First-principles data

1. amorphous InGaZnO4 (cooled at 3 K/ps), Zn atom (bonded to 4 O; to 5 O without the defect; 2.96 Å from the defect) at an O vacancy (charge +2; the missing O was bonded to 1 In, 1 Ga and 2 Zn; nearest metals Zn at 2.2 Å, In at 2.5 Å, Ga at 2.7 Å, Zn at 3.0 Å and In at 3.5 Å): LAK on r2SCAN geometries (remark: such values missed their lab check; a learned potential made the glass; includes a lasting rearrangement of the glass) nuclear quadrupole coupling constant C_Q of ⁶⁷Zn 25.3 MHz